Simulation summary

Within LAK on r²SCAN geometries, an O atom (bonded to 1 In and 2 Ga at 1.86 to 2.13 Å) in low-density amorphous InGaZnO4 (4.75 g/cm³) (pristine structure from quench run 3) (remark: such values missed their lab check; a learned potential made the glass) is found to have a ¹⁷O quadrupole coupling constant (C_Q) of 5.47 MHz.